Computed values

According to r2SCAN+U, KVP2O7 [P21/c] has a compression modulus of 56 GPa.
According to r²SCAN, FePd2Pt2 [I4/mmm] has a compression modulus of 210 GPa.
According to r²SCAN, intermetallic Nb2V4W3 [P-3m1] has a compression modulus of 227 GPa.
According to r²SCAN, intermetallic La3FeIn [Pm-3m] has a compression modulus of 50 GPa.
According to r²SCAN, niobium selenide (NbSe4) [P4/mcc] has a compression modulus of 56 GPa.
At the r²SCAN level, intermetallic Sc2PdIn8 [P4/mmm] shows a compression modulus of 71 GPa.
At the r²SCAN level, BaIrSn [C2/m] shows a compression modulus of 40 GPa.
According to r²SCAN, Ba2SrSeO6 [Fm-3m] has a compression modulus of 116 GPa.